{"compound": "interstitial O at the asymmetric 104° grain boundary (2 -3 5)/(-1 0 -1) in MnP-type NiSi", "system": "site ranked 80 of 156 from the most stable by a learned potential, 0.79 solute atoms per nm²", "method": "r²SCAN", "remark": "may depend on the cell's size", "minimum O–Si separation [Å]": 1.66, "O solute Bader net charge [e]": -1.64, "Voronoi cell volume of the O solute [Å³]": 10.3}